Crystal; Space group; Case; Theory; Remark; Result
manganese segregated at the Ir(111)∥Ti(0001) coincidence interface; -; 1 solute per 1.02 nm², 16:13 surface unit cell match, twist angle 13.9°, Ti strain 2.7% and 2.7%; r²SCAN; "not checked against measurements; an idealized interface, with no sites tried inside the Ti; the interface's composition is only metastable; a lower structure may exist; the conductor would break within itself first"; energy change on moving the solute from a substitutional site in bulk iridium to the titanium fracture surface (negative if bound) 1.40 eV
cleavage of the Si–Cl bond in the SiH(SiH₃)₂–Cl cluster model of halogen-etched silicon by HF₂⁻ in aqueous solution; -; 3 extra explicit H2O, [etchant] = 1 M, associative pathway; PBE0-D3(BJ)/SMD//B3LYP-D4; "this method missed its lab check; no saddle was found, so a constrained structure stands in for it"; G_rel(TS2) at 25 °C (Si–Cl bond rupture, isolated reactants = 0) 1.1 kJ mol⁻¹
gaseous SbOCl; -; name: chlorooxoantimony; binary-encounter-Bethe (BEB) theory on G0W0 levels//ωB97X-D3(BJ); not checked against measurements; "total electron ionization cross section at 12 eV 0.269 Å²; total electron ionization cross section at 15 eV 1.59 Å²; total electron ionization cross section at 20 eV 3.82 Å²; total electron ionization cross section at 30 eV 6.73 Å²; total electron ionization cross section at 50 eV 8.98 Å²; total electron ionization cross section at 70 eV 9.37 Å²"
Ir(C2H4)2Cp adsorbed on Ir(211) precovered with 4.4 CO per nm²; -; lateral cell area: 1.82 nm²; r2SCAN+rVV10//rev-vdW-DF2; the same calculation in rev-vdW-DF2 missed its lab check on clean surfaces; "formation energy (against Ir(C2H4)2Cp(g)) -4.31 eV; adsorption energy penalty vs. the clean surface (positive = weaker binding) 1.31 eV"
hydroxyl-covered monoclinic ZrO₂(001) with a bridging OH density of 7.5 × 10¹⁴ cm⁻²; -; "surface Zr atom (bonded to 6 O, and to O of the adsorbate; 1.1 Å below the adsorbate-free surface's top heavy atom) beside the adsorbed product of the step O-H* + Ti(OiPr)4 → O-Ti(OiPr)3* + iPrOH, θ = 0.93 nm⁻²"; HSE06 ΔSCF on r2SCAN+rVV10 geometries; "its lab check passed, but had no case like this; the product may have lower forms; less sure for a transition metal in a compound"; zirconium 3d5/2 core-electron binding energy shift (ΔCEBE) from the same level in the substrate -0.11 eV
thermal (non-plasma) ALD of MoSi₂ on the Mo/Si-terminated tetragonal MoSi₂(110) surface, MoF₆ first, then SiH₄; -; doses: 10 Pa for 2 s then 100 Pa for 10 s, with 5 s purges; a mean-field microkinetic model on optB88-vdW//rev-vdW-DF2 (worse than guessing on published processes); "this model missed its lab check; some by-products' volatility is assumed; saturation is unsure, as dense layers rebuild the surface; self-limited growth; the amount may depend on the film's assumed reach"; "net Mo atom uptake per ALD cycle at 400 °C 9.6 atoms/nm²; net Si atom uptake per ALD cycle at 400 °C 19 atoms/nm²"
wurtzite AlN; P63mc; Sc on Al's site next to a vacancy of N, charge -1, spin 1, about Cs symmetry, nucleus: Al with 4 N at 1.86 to 1.93 Å, 3.05 Å from the atom with the most spin; HSE06; -; "aluminum-27 nuclear quadrupole coupling eQV_zz/h 3.69 MHz; η_EFG 0.78; Voronoi atomic spin population ρ 0.048 electrons; s-projected spin magnetization within the atom's PAW sphere -0.001 electrons; l = 1 component of the spin population in the atom's PAW sphere 0.002 electrons; d-orbital spin population in the atom's PAW sphere 0.006 electrons"
clean GaP(110) surface; -; neutral Mg atom on Ga's site, lateral cell area of 1.25 nm²; r2SCAN+rVV10; this method missed its lab check; "E_seg (layer 6 → top layer), negative if favorable -0.44 eV; 6th-to-2nd-layer segregation energy, negative when segregation is favoured -0.23 eV; subsurface segregation energy from layer 6 to layer 3, negative if favored -0.07 eV; layer-6-to-layer-4 segregation energy, negative values favour segregation -0.02 eV"
NH₂/NH₃-terminated GaN(0001) (3:1, one ligand on every top Ga) after NH₂-to-Br exchange at 2.9 sites/nm²; -; reaction NH2(surface) + HBr(g) → Br(surface) + NH3(g), A = 1.05 nm² per surface cell; HSE06//r2SCAN+rVV10; "not checked against measurements; a rebuilt layer, which a real surface needn't reach; the polar slab has an unscreened field"; "mean energy of reaction for building up this coverage from zero -1.20 eV; incremental reaction energy, averaged from 1.0 per nm² up to this coverage -1.17 eV"
subsurface interstitial F under the Al-terminated γ-TiAl(110) surface; -; indices of the four-atom cell, the most weakly bound atom of an adsorbed layer of 4.4 F atoms/nm² (3 per cell), with the others left on the surface, most stable site up to 2.15 Å deep; rev-vdW-DF2; this method missed its lab check on pure metals; energy relative to adsorbed F 2.39 eV
vacancy-compensated Sc-doped Pca2₁ Hf₀.₂₅Zr₀.₇₅O₂, Sc on 12.5% of cation sites and vacancies on 3.12% of O sites; -; no applied stress, one quasirandom Zr₂₁Hf₇Sc₄O₆₂ supercell, single-domain homogeneous reversal by way of the T phase (P4_2/nmc); r2SCAN+rVV10; "not checked against measurements; probably an upper bound"; ferroelectric switching energy barrier 14.9 meV per formula unit
amorphous In-Ga-Zn oxide (In:Ga:Zn = 3:1:1); -; "O atom (bonded to 3 In and 1 Zn; 3.28 Å from the defect) at interstitial H (charge -1; as H on metal; nearest metals Zn at 1.6 Å, In at 1.9 Å, In at 2.3 Å, Zn at 3.0 Å and Zn at 3.5 Å)"; r²SCAN; "such values missed their lab check; a learned potential made the glass; usually not the lowest form at this charge"; "electric quadrupole coupling constant C_Q of the O-17 nucleus 2.60 MHz; quadrupolar asymmetry 0.26"
gaseous NiMe2(tmeda); -; name: dimethyl(tetramethylethylenediamine)nickel; G0W0@ωB97X-D3(BJ)//ωB97X-D3(BJ); not checked against measurements; "binding energy of occupied level 25 counted down from the HOMO, degenerate levels counted once 20.8 eV; binding energy of occupied level 26 counted down from the HOMO, degenerate levels counted once 22.1 eV; binding energy of occupied level 27 counted down from the HOMO, degenerate levels counted once 23.4 eV; binding energy of occupied level 28 counted down from the HOMO, degenerate levels counted once 24.7 eV; binding energy of occupied level 29 counted down from the HOMO, degenerate levels counted once 28.9 eV; binding energy of occupied level 30 counted down from the HOMO, degenerate levels counted once 29.6 eV"
isolated Al atom adsorbed at the B-type ledge of Os(0001) (triangular microfacet geometry); -; -; r2SCAN+rVV10; -; E(step foot) − E(terrace) -0.735 eV
amorphous In-Ga oxide (In:Ga = 1:2); -; "In atom (with a share of the trapped electrons; neighbours O at 2.14, 2.23, 2.25 and 2.30 Å; nearest metal Ga at 2.77 Å; 2.23 Å from the defect) at an O vacancy holding one H (charge -1; as H on metal; the missing O was bonded to 3 Ga; nearest metals Ga at 1.6 Å, In at 2.2 Å, Ga at 2.3 Å, Ga at 2.9 Å and Ga at 3.4 Å)"; r²SCAN; "not checked against measurements; a learned potential made the glass; metals trap two of the electrons, and in HSE06 such forms are almost never as stable as charge +1; without the cell's charged background, about 0.2 eV higher per unit of positive charge; with the core hole its sign may differ"; "initial-state contribution to the In 1s binding energy shift from the average over In atoms in the defect-free film 0.02 eV; initial-state contribution to the In 1s binding energy shift, referenced to the same atom with no defect present -0.51 eV"
the aqueous cleavage of the Sc-N bond of Sc(OH)F(H2O)-NHSc(OH)2(H2O) (a cluster model of ScN) by H2O2 (keeping its O-O bond); -; 3 further explicit waters, etchant at 1 mol/L, a path on which the metal first binds the new group; LC-ωPBE-D3(BJ)/SMD//B3LYP-D4; "this method missed its lab check; the change with temperature is unreliable; the metal has fewer neighbors than in many solids, so may react far more easily than its film; the metal may hold too few waters; ωB97M-V's barriers on metals are below measured ones; forms with a further bridge, which can be much lower, were left out"; log10 of the per-bond transition state theory rate in s⁻¹ at 80 °C in 1 M etchant 4.9
amorphous gallium-zinc oxide (1:5 Ga:Zn); -; "Zn atom (bonded to 4 O; 2.77 Å from the defect) at interstitial H (charge -1; as H on metal; nearest metals Zn at 1.7 Å, Zn at 1.7 Å, Zn at 2.2 Å, Zn at 2.8 Å and Zn at 3.4 Å)"; LAK on r2SCAN geometries; "such values missed their lab check; a learned potential made the glass; usually not the lowest form at this charge"; C_Q (e²qQ/h) of ⁶⁷Zn 14.1 MHz
single Ru adatom on monolayer h-BN under 1.5% of biaxial tension; -; -; HSE06//r2SCAN+rVV10; the same calculation in r2SCAN+rVV10 missed its lab check on barriers; surface migration energy by the hopping mechanism, easiest direction 0.340 eV
clean Si₀.₅Ge₀.₅(100)-p(2×2) with asymmetric dimers after uptake of 6.5 H/nm²; -; A = 1.23 nm² per surface cell; r2SCAN+rVV10; "from a provisional projection; one random arrangement of the alloy"; "mean ICOHP of the intact back bonds to Ge, Si before the modification (surface Ge bonded to 1 H of the added atoms) -4.74 eV; mean ICOHP of the intact back bonds to Ge, Si after the modification (surface Ge bonded to 1 H of the added atoms) -5.16 eV"
reorganized amorphous SiO₂ surface with free OH sites after HF adsorption to a coverage of 1.4 nm⁻²; -; A = 1.45 nm² per surface cell; HSE06//r2SCAN+rVV10; "a rebuilt layer, which a real surface needn't reach; one patch of a glass that a learned potential made"; ΔE_vac vs. the unmodified surface (referenced to the potential deep in the slab) 0.07 eV
gaseous SnCl2I2; -; -; ωB97X-D3(BJ); -; dipole moment μ 1.55 D
rocksalt-structured Al₀.₆₇Sc₀.₃₃N with 8.33% of its cation sites taken by Zn and 8.33% by Ti; -; unstressed, disorder represented by a single Al₂₄Sc₁₆Ti₄Zn₄N₄₈ quasirandom cell; r2SCAN+rVV10; -; volume per cation site 19.19 Å^3
m-phase ZrO₂ (P21/c) containing scandium at 6.25% and tungsten at 3.12% of all cations; -; unstressed, disorder represented by a single Zr₂₉Sc₂WO₆₄ quasirandom cell; r²SCAN; not checked against measurements; average ion-clamped dielectric constant ε_∞ 4.90
Cl diffusion along the Σ7 (321)[-111] symmetric tilt grain boundary in bcc Mo; -; -; RPBE; the same calculation in r2SCAN missed its lab check; energy of the segregated solute minus that at its most stable site in bulk Mo -1.86 eV
amorphous SiO₂ film on amorphous InGaZnO₄; -; "Zn atom (bonded to 4 O at 1.94 to 2.22 Å and 1 Cl at 2.43 Å; bonded to the added Cl; 0.2 Å into the amorphous InGaZnO4 from the interface) at an O vacancy with added Cl (charge +1; 2.5 Å into the amorphous InGaZnO4 from the interface) in a stack"; r2SCAN ΔSCF on HSE06 geometries; "atoms' shifts narrowly missed their lab check; one small model of the interface; includes a wider rearrangement of the stack"; Zn 2p BE shift (reference: mean peak position inside the amorphous InGaZnO₄, defect absent) 0.68 eV
SiC (polytype 4H, P63mc) with 7.6×10²⁰ cm⁻³ of O impurities at 1.56% occupancy of the Si sublattice; -; ordered neutral dopant array, h-type site with 4 carbon neighbours, undoped r2SCAN cell, mirror (m) site symmetry, no spin-orbit coupling; LAK on r2SCAN geometries; "not checked against measurements; another form is close in energy, and other methods may prefer it"; "calculated second-lowest minority-spin in-gap impurity band, mean energy above the VBM 2.73 eV; calculated onset of the second-lowest minority-spin impurity band within the bandgap above E_VBM 2.66 eV; calculated E_max of the second-lowest minority-spin gap-state band above the VB edge 2.88 eV; band filling of the second-lowest minority-channel impurity band inside the gap 0.0 %; O character of the second-lowest minority-spin in-gap impurity band 10 %; proportion of the second-lowest in-gap impurity band localised on the neighbours of O (minority spin) 50 %"
monoclinic HfO2; P21/c; S on O's site next to Ti on Hf's site, charge +2, on the O site with 3 Hf at 2.04 to 2.14 Å, atom: Ti with 6 O at 1.94 to 2.19 Å and 1 S at 2.33 Å, part of the defect; HSE06 ΔSCF on r2SCAN geometries; such values missed their lab check, which had only other elements; Ti 2p BE shift referenced to the titanium-on-hafnium defect with charge 0 -0.22 eV
vacuum-separated Hf₀.₅Zr₀.₅O₂ (001) slab containing 6 cation planes and constructed from the tetragonal structure (space group P42/nmc); -; indices defined for lattice constants 3.6, 3.6, 5.2 Å, hafnium and zirconium occupying alternate planes, double-sided adsorption with 2 HCl per side in a 26 Å² cell; HSE06 on r2SCAN+rVV10 geometries; "not checked against measurements; the bare film is only metastable"; binding energy per adsorbed HCl relative to the pristine film (negative for favorable binding) -1.103 eV
SiI₃OCH(CH₂N(CH₃)₂)(CH₃)* → dmap* + SiI₃* step on NiSi(010) (Ni/Si termination, axes b < a < c); -; dmap: 1-dimethylamino-2-propoxide; rev-vdW-DF2; "not checked against measurements; the surface itself rearranges; an adsorbate has partly split"; ΔE_rxn (species adsorbed separately) -1.57 eV
6-layer MoS₂ with the layer registry AbA/BcB/CaC/BcB/AbA/BcB; -; stacking order: bottom → top, anions: uppercase; r2SCAN+rVV10; not checked against measurements; interlayer E_bind (per interface) 22.18 meV/Å^2
N diffusion along the coincidence interface of Mo(110) with TiN(001); -; domain-matched at 12:10 surface unit cells, 26.2° twist, TiN carrying strains of -1.9% and -4.1%; r²SCAN; "this method missed its lab check; an idealized interface"; energy of the segregated solute minus that at its most stable site in bulk Mo -2.32 eV
corundum (aluminum oxide); -; C–Zr defect pair (C_Al–Zr_Al), charge +1, spin 1/2, about C3 symmetry, nucleus: Al with 6 O at 1.84 to 1.96 Å, 2.96 Å from the atom with the most spin, mean of 3 alike; HSE06; this charge is never the stable one; "aluminum-27 nuclear quadrupole coupling eQV_zz/h 5.44 MHz; η_EFG 0.39; Voronoi atomic spin population ρ 0.003 electrons; s-projected spin magnetization within the atom's PAW sphere 0.001 electrons; l = 1 component of the spin population in the atom's PAW sphere 0.001 electrons; d-orbital spin population in the atom's PAW sphere 0.001 electrons"